Formula & Symmetry & System & lab value & Method & Remark & Result \\
\hline
orthorhombic BaSn$_2$Te$_3$ & Pmc2$_1$, No. 26 & (110) surface plane, film thickness 8.2 Å & - & GGA-PBEsol & - & calculated smallest direct gap 0.996 eV \\
tetragonal Zr$_2$PtSi$_2$ & P4/mbm, No. 127 & - & - & HSE & - & density of states within about 0.4 eV of the Fermi level 0.316 states/eV per atom \\
tetragonal Zr$_2$FeIn & P4/mmm, No. 123 & (110) surface plane, film thickness 11.1 Å & - & r²SCAN & - & net moment 0.16 μB/atom \\
Ba2LaRuO6 & P-1 & neutral antisite lanthanum on the barium sublattice, 30-atom cell & - & GGA-PBEsol & not the ground state & calculated widest gap near the Fermi level 1.447 eV; calculated gap between filled and empty levels 0.000 eV \\
Ba2AuP & Fm-3m & (110) surface, 8.3 Å film & - & GGA-PBEsol & - & ionization energy 3.00 eV \\
CuGaSiO4 & I212121 & aluminum replacing silicon, 1 in 4 & - & rev-vdW-DF2 & - & net spin moment of the cell 1 μB; largest spin moment on one atom 0.227 μB \\
In8Se7S & R3m & - & - & r²SCAN+D3(BJ) & - & volume 29.3 Å³/atom \\
cubic MgZrIrIn & F-43m, No. 216 & (110) surface plane, film thickness 6.9 Å & - & GGA-PBEsol & - & surface energy 1.56 J/m2 \\
Au6Ag5In & Immm & (001) surface, 12.2 Å film & - & r²SCAN & - & surface energy 1.06 J/m2 \\
Pt2B & P63/mmc & - & - & r²SCAN & - & density of states within about 0.4 eV of the Fermi level 0.467 states/eV per atom \\
MnP-type FeAs & - & - & ordered moment 0.5 μB (MnP type, for Fe, double-helical magnetic order) & r²SCAN & not the ground state & density of states within about 0.2 eV of the Fermi level 0.669 states/eV per atom; spin polarisation near the Fermi level -32.19 %; largest spin moment on one atom 1.024 μB \\
rhombohedral Zr$_3$NbCo$_8$ & R3m, No. 160 & substitutional tantalum impurity at the zirconium site (next to 12 Co, 1 Nb and 3 Zr), 16.7% Ta substitution & - & r²SCAN-L & - & density of states within about 0.4 eV of the Fermi level 1.334 states/eV per atom \\